Calculated properties

Within r2SCAN, Ga diffusion along the (11-21)[1-100] symmetric tilt grain boundary in hcp Ru (remark: this method missed its lab check) is found to have a segregation energy from its most stable site in bulk Ru (negative if bound) of -0.62 eV.